[DFT (PBE)] W2MoO9 [Cmmm], +2.25% (001) biaxial strain: longest distance from Mo to its first shell of neighbours = 1.949 Å, strain normal to the (001) plane = -0.261 %
[DFT (PBEsol)] CoFe [Cmmm]: density of states within about 0.2 eV of the Fermi level = 0.893 states/eV per atom, spin polarisation near the Fermi level = -62.38 %, largest spin moment on one atom = 2.538 μB, energy relative to the CuPt type structure = -66.12 meV/atom [observed: Fe0.5Co0.5 (alloy): ordered moment = 2.9 μB (for Fe, neutron diffraction)]
[PET-OMAD-S (machine-learned potential)] TaMoS4, 2D sheet, in-plane uniaxial ε = +1%, ⊥ shortest lattice translation: energy relative to the unstrained cell = 0.853 meV/atom, uniaxial stress, positive in tension = 0.906 N/m
[r2SCAN meta-GGA] GaAlP2 [P-4m2], +1% (001) biaxial strain: energy relative to the unstrained cell = 1.732 meV/atom, mean in-plane stress, positive in tension = 1.393 GPa
[DFT (PBEsol)] YLuSi2O7 [C2]: mean electron effective mass = 0.48 electron masses
[PET-OMat-S (machine-learned potential)] Pb3ZnS4 [R-3m] (remark: without LO-TO splitting): highest zone-center phonon frequency = 245 cm⁻¹
[AM05] Li6AsO5Cl [F-43m], +2.25% biaxial strain in the (001) plane: calculated smallest direct gap = 3.732 eV
[DFT (PBEsol)] Pb4S2SeTe [Pmmm]: formation energy = -0.45 eV per atom
[LAK] MoAl5 [P6322]: formation energy = -0.28 eV per atom
[PBE+U] CsNa7Co2O6 [C2/m]: lattice constant a = 10.98 Å, lattice constant b = 4.451 Å, lattice constant c = 10.84 Å, β of the conventional cell = 90.30 °
[DFT (PBEsol)] ZrCoP [F-43m]: static dielectric constant = 26.3
[r2SCAN meta-GGA] AuIn2Sn2 [C2/c], uniaxial ε_[001] = +3.6%, ε⊥ = 0: density of states within about 0.2 eV of the Fermi level = 0.442 states/eV per atom, uniaxial stress, positive in tension = 2.556 GPa
[BLYP] Ca3Ga [Fm-3m], under 4 GPa pressure: density of states within about 0.2 eV of the Fermi level = 0.730 states/eV per atom, mean Fermi velocity = 3.417 10⁵ m/s
[rev-vdW-DF2] Cr4OS3Cl4 [Pmm2]: volume = 19.0 Å³ per atom
[DFT (PBEsol)] Sr2ZrTiO6 [P4mm], under 6 GPa pressure: volume = 12.6 Å³ per atom
[MACE-MPA-0 (machine-learned potential)] CsAuBr2Cl [Cm], shear strain of +2.25% between the [100] and [010] directions: energy relative to the unstrained cell = 0.084 meV/atom, shear stress = 0.044 GPa